A surface Ta atom (bonded to H and 10 Ta; level with the adsorbate-free surface's top heavy atom) beside the adsorbed product of the step Hf(NMe2)4 → Hf(NMe2)3* + NMe2* on clean (110) surface of tantalum (coverage 0.81 per nm²) was studied in r2SCAN on r2SCAN+rVV10 geometries (remark: the product may have lower forms), where its ground-state q_Bader(Ta) equals -0.09 e and its final-state Bader charge of Ta, including the core-hole charge equals -0.76 e.
A surface Ta atom (bonded to 3 N, and to C of the adsorbate; level with the adsorbate-free surface's top heavy atom) beside reacted HCOOH (split into CH2O (on Ta) and O (on Ta)) on bare θ-TaN(0001), ending in Ta (coverage 1.12 per nm²) was studied in r2SCAN on r2SCAN+rVV10 geometries (remark: the surface is metastable, as it has a lower form; other products may be lower), where its ground-state q_Bader(Ta) equals 1.09 e and its final-state Bader charge of Ta, including the core-hole charge equals 0.40 e.